Computed values

Formula	Symmetry	Theory	Energy separation between the two highest valence bands [eV]
orthorhombic CsTmZnS3	Cmcm, no. 63	r²SCAN+rVV10	0.03